Formula	Symmetry	Case	Method	Result
triclinic C4 Ta1 W1 Zr2	P-1, #2	-	GGA-PBEsol	volume 11.5 Å³/atom
tetragonal Co1 Ni1 Si4	P4/nmm, #129	(1 0 0) surface, slab thickness = 3.8 Å	GGA-PBE	density of states within about 0.2 eV of the Fermi level 0.462 states/eV per atom
rhombohedral Ga1 In1 Te2	R-3m, #166	(11-20) surface, slab thickness = 8.6 Å	GGA-PBEsol	ionization energy 5.01 eV
orthorhombic As1 Nb1 P1 Ta1	Imm2, #44	(0 1 0) surface, slab thickness = 3.4 Å	rev-vdW-DF2	electron affinity 4.96 eV